ordered In0.4Al0.6N (space group No. 160) by r2SCAN+D4 => calculated minimum direct band gap 1.405 eV
Sc2InAlN4 (space group No. 166) by PBEsol => ΘD (elastic) 708.0 K
W2Mo2Ir3Pt (space group No. 35) by PBEsol => cell length a 5.486 Å, b-axis lattice constant 8.872 Å, c lattice constant 4.828 Å, ρ 18.82 g cm⁻³, average nearest-neighbor distance 2.705 Å
Zr3N2O3 (space group No. 63) by RS-DDH+SOC => calculated minimum direct band gap 4.478 eV
Cs2AuH5 (space group No. 107) by PBEsol => harmonic mean of the directional hole effective masses 1.258 m_e, Voigt–Reuss–Hill shear modulus 5.07 GPa, aggregate Young's modulus Y (VRH) 13.30 GPa, C11 17.86 GPa, C12 7.87 GPa
CuAgAl2C2O2Cl8 (space group No. 1), +1.5% uniaxial strain along [010], other dimensions held by r2SCAN+D3(BJ) => calculated bandgap energy 3.9 eV
Nb5W2 (space group No. 166) by PET-OMAD-S (machine-learned potential) => mean atomic volume 17 Å³ per atom
Ca3YLu2Co6 (space group No. 65) by PBEsol => wavenumber of the lowest-lying optical phonon at the Brillouin zone centre (negative if imaginary) 75.91 cm^-1
Ti2ZnCl4 (space group No. 12), at 2 GPa by LDA (remark: without LO-TO splitting) => top zone-centre optical mode 420 cm^-1
LiZrSe2 (space group No. 164) by HSE06 => DOS within ~0.2 eV of EF 0.351 states/eV per atom, Fermi velocity averaged over the Fermi surface 5.966 10⁵ m/s
anti-ThCr2Si2-type Er2BiO2 (space group I4/mmm) by LDA => DOS within ~0.2 eV of EF 5.651 states/eV per atom, spin polarization ratio near the Fermi energy -97.19 %, largest on-site spin moment 2.672 μB
In2AlAs3 (space group No. 8) by HSE06 => formation energy per atom -0.1 eV/atom